N at an interstitial site (N_i) in Aurivillius-phase SBT [Cmc2_1] was studied in r2SCAN, where its Bader charge on N for defect charge state q = +5 equals 0.87 e, its Bader charge on N for defect charge state q = +3 equals 0.48 e, its Bader charge on N for defect charge state q = 0 equals -0.54 e, its Bader charge on N for defect charge state q = -1 equals -0.85 e and its Bader charge on N for defect charge state q = -3 equals -1.52 e.